Formula & Case & Functional & Remark & Result \\
\hline
AlN(10$\bar{1}$0) surface passivated with one fluorine atom on every top-layer aluminum and one hydrogen atom on every top-layer nitrogen & etch step *Al + *NH + HCl(g) + H2O(g) → *Al-Cl + *NH-H + H2O(g) (HCl splitting its H-Cl bond over Al and NH, with H2O as the proton's relay), 0.93 nm² surface cell & rev-vdW-DF2//r2SCAN+rVV10 & not checked against measurements; a better way to the gas may need less & overall reaction barrier, taken as the greatest climb from any state to a later one on the energy profile including desorption 2.62 eV \\
outward diffusion of F at the Si-terminated C54-TiSi2(111) surface & axes a < b < c, 1.5 F atoms/nm², from its most stable site up to 2.15 Å deep to that on the surface & r2SCAN+rVV10 on rescaled rev-vdW-DF2 geometries & not checked against measurements; the clean surface is partly reconstructed & E$_a$ (overall, without ZPE) 0.07 eV \\
O diffusion away from the bulk at the Si-terminated NiSi$_2$(111) surface & O coverage 2.0 nm⁻², lowest-energy subsurface site (depth ≤ 2.58 Å) → lowest-energy adsorption site & rev-vdW-DF2 & not checked against measurements & E$_a$ (overall, without ZPE) 0.93 eV; zero-point energy correction to the barrier -0.04 eV; preexponential factor A at 300 °C 7.2e+12 s⁻¹ \\
W(110) with 0.9 Cl per nm² on its terrace & etch step *WOCl2 + *Cl → WOCl3(g) (the W is an adatom, and takes Cl from the terrace), 1.13 nm² cell & RPBE//r2SCAN+rVV10 & not checked against measurements; a higher saddle may lie on the way; the open-shell product is less sure & effective barrier including desorption, defined as the largest rise from any state to a later state 3.70 eV \\
α-cristobalite SiO$_2$(101) with 4.9 single Si-OH groups per nm² & reaction Ge-O-H* + Hf(NMe2)4 → Ge-O-Hf(NMe2)3* + HNMe2 (next cycle's ligand exchange; following O-H* + GeCl4 → O-GeCl3* + HCl and then O-GeCl3* + H2O → O-GeCl2(OH)* + HCl and then O-GeCl2(OH)* + H2O → O-GeCl(OH)2* + HCl and then O-GeCl(OH)2* + H2O → O-Ge(OH)3* + HCl; the grafted Ge is bonded to one O of the surface), 1.63 nm² surface cell & RPBE//r2SCAN+rVV10 & r2SCAN+rVV10 missed its lab check on barriers; a barrierless path may exist; a lower path may exist; includes a rearrangement after desorption & energetic span of the reaction path, desorption included (largest rise from any state to a later one) 0.59 eV \\
H diffusion into the stepped Ir(211) surface & 1.4 H/nm², most stable site at depth ≤ 2.15 Å → most stable site at 2.15–4.3 Å depth & r2SCAN+rVV10 on rescaled rev-vdW-DF2 geometries & - & E$_a$ (overall, without ZPE) 0.61 eV \\
outward diffusion of Cl at the Al-terminated RuAl(100) surface & 1.4 Cl atoms/nm², from its most stable site 2.15 to 4.3 Å deep to that up to 2.15 Å deep & r2SCAN+rVV10 on rescaled rev-vdW-DF2 geometries & not checked against measurements; the saddle leads to a state with a displaced host atom & E$_a$ (overall, without ZPE) 1.08 eV \\
C diffusion into the Si-terminated PtSi(011) surface & axes b < a < c, 1.3 C atoms/nm², from its most stable site up to 2.37 Å deep to that 2.37 to 4.73 Å deep & r2SCAN+rVV10 on rescaled rev-vdW-DF2 geometries & not checked against measurements; a host atom moved far off its site & E$_a$ (overall, without ZPE) 0.99 eV \\
inward hopping of H at the Rh (111) facet & most weakly bound atom of a 10.6 atoms/nm² H adlayer (6 per cell), the rest remaining adsorbed, from its most stable subsurface site within 2.15 Å of the surface to its most stable site at a depth of 2.15–4.3 Å & r2SCAN+rVV10 on rescaled rev-vdW-DF2 geometries & not checked against measurements; the slab may have a lower magnetic state & E$_a$ (overall, without ZPE) 0.53 eV \\
C diffusion into the Si-terminated CoSi$_2$(111) surface & C coverage 2.0 atoms/nm², from the most stable surface site to the most stable subsurface site up to 2.58 Å deep & RPBE on rescaled rev-vdW-DF2 geometries & not checked against measurements; the thin clean slab is slightly more stable with its upper planes slid & E$_a$ (overall, without ZPE) 0.06 eV \\
O diffusion into the Al-terminated Al$_3$Ti(110) surface & 5.7 O/nm² (4/cell), weakest-bound adatom, surface → subsurface (≤ 2.15 Å deep), most stable site of each, rest on the surface & RPBE on rescaled rev-vdW-DF2 geometries & not checked against measurements; metastable, as a structure with another adatom moved lies lower; the saddle leads to a state with another adatom moved & E$_a$ (overall, without ZPE) 0.66 eV \\
outward N diffusion at NiSi(111) (Ni/Si termination) & axes b < a < c, 1.3 N atoms/nm², from its most stable site 2.15 to 4.3 Å deep to that up to 2.15 Å deep & RPBE on rescaled rev-vdW-DF2 geometries & not checked against measurements; a whole plane shifted sideways, so it may depend on the slab's size & E$_a$ (overall, without ZPE) 0.83 eV \\
inward diffusion of O at the Nb(110) surface & 1.6 O atoms/nm², from its most stable site up to 2.15 Å deep to that 2.15 to 4.3 Å deep & RPBE on rescaled rev-vdW-DF2 geometries & - & E$_a$ (overall, without ZPE) 0.79 eV \\
Co(0001) with 7.1 Cl per nm² on its terrace & etch step *CoCl + *Cl → CoCl2(g) (the Co is an adatom, and takes Cl from the terrace), 0.84 nm² cell & rev-vdW-DF2//r2SCAN+rVV10 & not checked against measurements; the open-shell product is less sure & effective barrier including desorption, defined as the largest rise from any state to a later state 2.11 eV \\
carbon diffusion from below toward the Pd(100) surface & 1.6 C atoms/nm², from the lowest-energy site at a depth of 2.15–4.3 Å to the lowest-energy site within 2.15 Å below the surface & r2SCAN+rVV10 on rescaled rev-vdW-DF2 geometries & - & E$_a$ (overall, without ZPE) 1.14 eV \\
outward diffusion of O at the Al/Sc-terminated Al3Sc(111) surface & the most weakly bound atom of an adsorbed layer of 4.6 O atoms/nm² (4 per cell), with the others left on the surface, from its most stable site 2.15 to 4.3 Å deep to that up to 2.15 Å deep & r2SCAN+rVV10 on rescaled rev-vdW-DF2 geometries & not checked against measurements; a lower route may have been missed & E$_a$ (overall, without ZPE) 0.34 eV \\